According to r2SCAN+rVV10, glassy (CaO)₀.₃(Al₂O₃)₀.₁(SiO₂)₀.₆ (remark: a learned potential made the glass) has a mass density ρ_m of 2.70 g/cm³.